{"formula": "Σ5 (310)[001] symmetric tilt coincidence-site-lattice boundary in CsCl-type RhAl with Nb occupying the Rh site", "case": "most open Rh substitutional site, solute coverage 1/0.84 nm⁻²", "xc": "r2SCAN", "remark": "not checked against measurements", "bulk-to-segregation-site energy difference for the solute, substitutional in bulk RhAl as reference (negative = exothermic segregation) [eV]": -1.79}